{"compound": "Cr₂Rh₃Pt₄ (100) surface", "space_group": "C2/m, monoclinic", "system": "8.1-Å-thick slab", "method": "vdW-DF-cx", "remark": "not the ground state; doubtful", "work function φ [eV]": 4.41}
{"compound": "ErFe₂Si₂", "space_group": "I4/mmm, tetragonal", "method": "DFT (r2SCAN)", "near-Fermi-level density of states (DOS, window half-width ≈ 0.2 eV) [states/eV per atom]": 0.760, "spin polarization near E_F [%]": -57.43, "highest spin moment of any atom [Bohr magnetons]": 2.890}